First-principles data

| Formula | System | Method | Remark | Result |
|---|---|---|---|---|
| adsorbed HCOOH splitting into adsorbed HCO and OH on Ir(111) predosed with 1.2 (EtCp) per nm² | 1.61 nm² surface supercell | harmonic transition-state theory on optB88-vdW//rev-vdW-DF2 | the same calculation in rev-vdW-DF2 missed its lab check on clean surfaces' barriers | lg(k_fwd/s⁻¹) at 200 °C 8.8; lg(k_fwd/s⁻¹) at 300 °C 9.3; lg(k_fwd/s⁻¹) at 400 °C 9.6; log10 of the reverse rate constant in s⁻¹ at 300 °C, per site at unit coverages 9.5 |
| the gas-phase dissociative ionization e⁻ + Ni(MeCp)H → Ni(MeCp) + H⁺ + 2 e⁻ | - | CCSD(T)//ωB97X-D3(BJ) | not checked against measurements | 0 K thermochemical threshold energy 16.43 eV |